Task: estimate the PBEsol result for In3AlAs2Sb2 (space group Cmm2) (+1% uniaxial strain along [010], other dimensions held).
Answer: energy relative to the unstrained cell 0.808 meV/atom and uniaxial stress, positive in tension 0.878 GPa

Task: estimate the LDA result for ordered In0.25Al0.75P0.5Sb0.5 (space group Cm) (+2.25% [010]/[001] shear strain).
Answer: energy relative to the unstrained cell 1.371 meV/atom and shear stress 0.779 GPa

Q: What does PET-OMat-S (machine-learned potential) give for In2AlP2As (space group P3m1) (ε_biax = -0.5% in the (0001) plane)?
A: The energy relative to the unstrained cell is 0.522 meV/atom and the mean in-plane stress, positive in tension is -0.675 GPa.

Q: What does PBEsol give for kesterite-type CZTSe (uniaxial [001] strain of -1%)?
A: The energy relative to the unstrained cell is 0.302 meV/atom and the uniaxial stress, positive in tension is -0.430 GPa.

Q: What does r²SCAN+D4 give for Lu3CuO6 (space group P-1) (+3% uniaxial strain along [100], other dimensions held)?
A: The energy relative to the unstrained cell is 8.477 meV/atom and the uniaxial stress, positive in tension is 7.280 GPa.

Task: estimate the HSE06 result for Al2NP (space group R3m) (ε_biax = -3% in the (0001) plane).
Answer: energy relative to the unstrained cell 22.63 meV/atom and mean in-plane stress, positive in tension -7.882 GPa

Q: What does r2SCAN give for ordered AlP0.8Sb0.2 (space group I-4) (-4.5% (001) biaxial strain, out-of-plane dimension fixed)?
A: The energy relative to the unstrained cell is 56.86 meV/atom and the mean in-plane stress, positive in tension is -10.06 GPa.

Task: estimate the GFN1-xTB (tight binding) result for Pd (space group Fm-3m) (-0.75% biaxial strain in the (111) plane).
Answer: energy relative to the unstrained cell 0.332 meV/atom and mean in-plane stress, positive in tension -0.838 GPa

Q: What does PBEsol give for Be3ZnSeTe3 (space group Pm) (ε_biax = +1% in the (100) plane)?
A: The energy relative to the unstrained cell is 1.856 meV/atom and the mean in-plane stress, positive in tension is 1.322 GPa.

Task: estimate the PET-OMAD-S (machine-learned potential) result for alpha-titanium (space group P63/mmc) (+1.8% [0001]/[11-20] shear strain).
Answer: energy relative to the unstrained cell 0.630 meV/atom and shear stress 0.716 GPa

Q: What does PBEsol give for Cd2Sc3InO8 (space group R-3m) (-2.4% biaxial strain in the (0001) plane)?
A: The energy relative to the unstrained cell is 12.64 meV/atom and the mean in-plane stress, positive in tension is -6.570 GPa.

Q: What does GFN1-xTB (tight binding) give for WSSe (space group R3m) (+1% biaxial strain in the (0001) plane) (remark: doubtful: it relaxed to a cell whose proportions differ from the given one's by over 8%)?
A: The energy relative to the unstrained cell is 2.419 meV/atom and the mean in-plane stress, positive in tension is 2.154 GPa.

Q: What does PBEsol give for Cu2ZnSnS4 (space group I-4) (+2.4% biaxial strain in the (001) plane, other dimensions held)?
A: The energy relative to the unstrained cell is 11.28 meV/atom and the mean in-plane stress, positive in tension is 3.666 GPa.

Q: What does r2SCAN give for GeSi5 (space group I-4m2) (uniaxial [110] strain of -3%)?
A: The energy relative to the unstrained cell is 7.484 meV/atom and the uniaxial stress, positive in tension is -3.788 GPa.

Q: What does r2SCAN give for CsLiGeF6 (space group P312) (ε_biax = +1.5% in the (0001) plane)?
A: The energy relative to the unstrained cell is 1.205 meV/atom and the mean in-plane stress, positive in tension is 0.748 GPa.

Q: What does PBEsol give for CuIn2AsSe2 (space group I-4m2) (ε_biax = -3% in the (001) plane)?
A: The energy relative to the unstrained cell is 10.36 meV/atom and the mean in-plane stress, positive in tension is -2.199 GPa.